Simulation summary

a (100)-oriented K2AgBi surface in Cmcm (outermost layer K, subsurface AgBi) was studied in r²SCAN+rVV10, where its outer atoms move out from slab middle (K) equals -0.08 Å.

a (20-1)-oriented Bi2GaO5 surface in C2/c (outermost layer O, subsurface O and Bi) was studied in DFT (r2SCAN), where its outer atoms move out from slab middle (O) equals -0.11 Å.

Within DFT (r2SCAN), a (011)-oriented ScFe2Si2 surface in Pbcm (outermost layer Sc, subsurface Si) is found to have an outer atoms move out from slab middle (Sc) of -0.01 Å.

Within DFT (r2SCAN), a (10-11)-oriented Y2Co3Ni surface in R-3m (outermost layer a half-occupied layer of Co, subsurface Y) is found to have an outer atoms move out from slab middle (Co) of -0.33 Å.

Within DFT (r2SCAN), a (001)-oriented SrRh2Ge2 surface in I4/mmm (outermost layer a half-occupied layer of Sr, subsurface Ge) is found to have an outer atoms move out from slab middle (Sr) of -0.27 Å.

a (11-20)-oriented ZnAlAsS surface in R3m (outermost layer ZnAlAsS, subsurface ZnAlAsS) was studied in DFT (r2SCAN), where its outer atoms move out from slab middle (Zn) equals -0.53 Å, its outer atoms move out from slab middle (Al) equals -0.43 Å, its outer atoms move out from slab middle (As) equals 0.34 Å and its outer atoms move out from slab middle (S) equals -0.08 Å.

a (101)-oriented Y4CN surface in Imma (outermost layer a half-occupied layer of N, subsurface 3 Y) was studied in DFT (r2SCAN), where its outer atoms move out from slab middle (N) equals -0.55 Å.

Within DFT (r2SCAN), the (11-24) surface of SmPdSb in P63/mmc (ending in SmPdSb over SmPdSb) is found to have an outer atoms move out from slab middle (Sb) of 0.19 Å, an outer atoms move out from slab middle (Sm) of -0.18 Å and an outer atoms move out from slab middle (Pd) of -0.92 Å.

Within r²SCAN+rVV10, a (010)-oriented ordered Mg0.5Cd0.5Te surface in Pmc2_1 (outermost layer MgTe, subsurface CdTe) is found to have an outer atoms move out from slab middle (Mg) of -0.66 Å and an outer atoms move out from slab middle (Te) of 0.24 Å.

a (112)-oriented ordered InAs0.5P0.5 surface in P-4m2 (outermost layer In2AsP, subsurface In2AsP) was studied in r²SCAN+rVV10, where its outer atoms move out from slab middle (In) equals -0.46 Å, its outer atoms move out from slab middle (P) equals 0.19 Å and its outer atoms move out from slab middle (As) equals 0.31 Å.

Within DFT (r2SCAN), the (10-11) surface of TlMo6S8 in R-3 (ending in half a plane of Tl over S) is found to have an outer atoms move out from slab middle (Tl) of -0.07 Å.

Within DFT (r2SCAN), a (101)-oriented Ti2Cu3 surface in P4/nmm (outermost layer TiCu, subsurface TiCu and 2 Cu) is found to have an outer atoms move out from slab middle (Ti) of -0.14 Å and an outer atoms move out from slab middle (Cu) of -0.16 Å.